With r²SCAN+SOC, we obtain for the V_La^× defect in LaPd4Al [No. 65] (simulation box of 36 atoms) a N(E) within ~0.4 eV of E_F of 0.343 states/eV per atom. Calculations on a Ti4Al3(0001) slab [No. 176] (film thickness 11.2 Å) with PET-MAD-S 1.6 (machine-learned potential) yield a surface formation energy of 1.81 J m-2. Calculations on the Pb_Cu defect in LaCuZr2N4 [No. 11] (1-in-4 replacement) with r2SCAN yield a calculated widest band gap in the vicinity of the Fermi level of 0.429 eV and a calculated ε(lowest unoccupied) − ε(highest occupied) of 0.000 eV. With LAK, we obtain for Sr4Ta2PN5 [No. 15] (distant pair) a calculated widest band gap in the vicinity of the Fermi level of 2.455 eV and a calculated ε(lowest unoccupied) − ε(highest occupied) of 2.455 eV. Calculations on Ti5Cu [No. 65] with SevenNet-0 (machine-learned potential) yield an average volume per atom of 16.3 Å³ per atom. Calculations on ordered GeSe0.625S0.375 [No. 8] with r²SCAN-L (remark: doubtful: it includes the strain energy of another functional's geometry) yield a formation energy from the elements of -0.21 eV per atom. With r²SCAN-L, we obtain for the Au_Pd defect in Ti6PdIn [No. 200] (1-in-4 replacement) a N(E) within ~0.4 eV of E_F of 1.243 states/eV per atom. Calculations on the (10-10) surface of Fe7Co2 [P-3m1] (13.7 Å film) with HSE06 yield a calculated energy band gap of 0.00 eV. With vdW-DF3-opt2, we obtain for a Sc2HfIr3(110) slab [No. 123] (film thickness 4.4 Å) (remark: doubtful: it includes the strain energy of another functional's geometry) a surface formation energy of 1.92 J m-2. Calculations on the Ni_V defect (site 3 of 3) in VWN2 [No. 156] (1-in-12 replacement) with r2SCAN yield a cell length a of 2.814 Å, a c lattice constant of 16.50 Å and a volume change per atom of 0.363 %. With r2SCAN, we obtain for a Nb3N(100) slab [No. 62] (film thickness 8.2 Å) a surface formation energy of 2.41 J m-2. Calculations on the (110) surface of Ag5Te2Se [C2/c] (8.7 Å film) with HSE03 (remark: doubtful: it includes the strain energy of another functional's geometry) yield a surface formation energy of 0.08 J m-2.